| formula | symmetry | case | theory | remark | result |
|---|---|---|---|---|---|
| amorphous Ru46W28N26 with one added Ir atom | - | initially placed in the largest voids and relaxed, averaged over sites | RPBE on r2SCAN geometries | not checked against measurements; a learned potential made the glass | insertion energy relative to bulk Ir 1.06 eV |
| CoSi2 | Fm-3m | point defect Na_Si | optB86b-vdW on r2SCAN geometries | not checked against measurements | solution energy of Na relative to bulk Na and bulk Si 3.19 eV |
| an extra Zn atom in fluorosilicate glass (SiOF) with 7% F | - | charge +2, Fermi level at mid-gap, mean over cells' lowest sites | DD-PBE0 on r2SCAN geometries | not checked against measurements; the glass is a bond-switching model | solution energy relative to a free Zn atom 0.25 eV |
| Ni3Al | Pm-3m | C at a vacancy trap on the Ni sublattice, 5-fold Ni-coordinated C, relative to the defect-free host, chemical potentials of diamond and pure Ni | DFT-r2SCAN | not checked against measurements; run without spin, though r2SCAN would give the crystal moments | solution energy without ZPE correction 1.14 eV |
| isolated Zn atom dissolved in compacted a-SiO2 | - | total charge +1, EF halfway between the band edges, sample mean over cells with the metal at each cell's lowest-energy site | HSE06 on r2SCAN geometries | not checked against measurements; the glass is a bond-switching model | solution energy relative to a free Zn atom 0.75 eV |
| OSG (SiCOH) with one methyl group per Si atom (modeled as Si22C22O33H66) | - | one CH4 molecule, energetically preferred site in one glass model, centered 2.48 Å from the nearest atom of the unperturbed network, closest approach H–H at 2.23 Å | r2SCAN+rVV10 | not checked against measurements; the glass is a bond-switching model | solution energy (relative to the free gas, negative if bound) -0.22 eV; zero-point vibrational energy (ZPVE) correction to the solution energy 0.06 eV |
| P-doped amorphous SiO2 (PSG) with eight Si atoms for every P atom (simulation cell Si32P4O74) | - | one He atom, min.-energy site, 1 cell, d(center–nearest atom) = 3.04 Å in pristine glass, min. contact d(He···O) = 3.05 Å | PBE0-D3(BJ) on r2SCAN+rVV10 geometries | not checked against measurements; the glass is a bond-switching model | solution energy (relative to the free gas, negative if bound) -0.05 eV |
| Mo | Im-3m | point defect O_i, minimum-energy position, CN = 6 (O–Mo), via dissociation of H2O into dissolved O and free H2 | PBEsol on rescaled r2SCAN geometries | the same calculation in r2SCAN missed its lab check on heats of solution | solution energy without ZPE correction 2.39 eV; solution energy including r2SCAN zero-point energy 2.15 eV |